Simulation summary

| formula | symmetry | functional | result |
|---|---|---|---|
| Ca2YHfSb4 | P2/m | r2SCAN+rVV10 | mean Bader effective charge QB of Ca 1.41 e; mean Bader effective charge QB of Y 1.70 e; mean Bader effective charge QB of Hf 1.65 e; mean Bader effective charge QB of Sb -1.54 e |
| Sc₂V₄Si₅ | Ibam | DFT (r2SCAN) | mean Bader effective charge QB of Sc 1.47 e; mean Bader effective charge QB of V 0.78 e; mean Bader effective charge QB of Si -1.21 e |
| TlIn₃F₁₀ | Pmma | DFT (r2SCAN) | mean Bader effective charge QB of Tl 0.92 e; mean Bader effective charge QB of In 2.24 e; mean Bader effective charge QB of F -0.76 e |
| BaMgBiSb | I4/mmm | r2SCAN+rVV10 | mean Bader effective charge QB of Ba 1.28 e; mean Bader effective charge QB of Mg 1.54 e; mean Bader effective charge QB of Bi -0.59 e; mean Bader effective charge QB of Sb -2.24 e |
| AlAsO₃ | R3̄ | r2SCAN+rVV10 | mean Bader effective charge QB of Al 2.60 e; mean Bader effective charge QB of As 1.82 e; mean Bader effective charge QB of O -1.47 e |
| AgBi₂O₄ | P4/ncc | DFT (r2SCAN) | mean Bader effective charge QB of Ag 0.91 e; mean Bader effective charge QB of Bi 1.86 e; mean Bader effective charge QB of O -1.16 e |
| Mg₂Ga₂Al₃ | C2/m | DFT (r2SCAN) | mean Bader effective charge QB of Mg 1.56 e; mean Bader effective charge QB of Ga -1.82 e; mean Bader effective charge QB of Al 0.17 e |
| La₂FeNi₃As₄ | P4̄m2 | DFT (r2SCAN) | mean Bader effective charge QB of La 1.55 e; mean Bader effective charge QB of Fe 0.34 e; mean Bader effective charge QB of Ni -0.16 e; mean Bader effective charge QB of As -0.74 e |